Simulation summary

When AlBNAs (space group R3m) (-0.75% biaxial strain in the (10-10) plane) is calculated with PET-OMat-S (machine-learned potential), the strain energy is 1.388 meV per atom and the direction-averaged in-plane stress σip (positive for tension) is -2.491 GPa.

We ran GFN1-xTB (tight binding) on orthorhombic In3PAs2 (space group Pmm2, no. 25) (under biaxial strain of -2% in the (001) plane) and found that its strain energy is 3.916 meV per atom and its direction-averaged in-plane stress σip (positive for tension) is -1.159 GPa.

When orthorhombic ZnCdNiFe (space group Pmm2, no. 25) (ε_biax = +2.4% in the (001) plane, all other strains zero) is calculated with MACE-MPA-0 (machine-learned potential), the strain energy is 12.14 meV per atom and the direction-averaged in-plane stress σip (positive for tension) is 5.201 GPa.

When trigonal AlGaP2 (space group P3m1, no. 156) (uniaxial [11-20] strain of -0.75%) is calculated with GFN1-xTB (tight binding), the strain energy is 0.388 meV per atom and the uniaxial stress σ (positive in tension) is -0.773 GPa.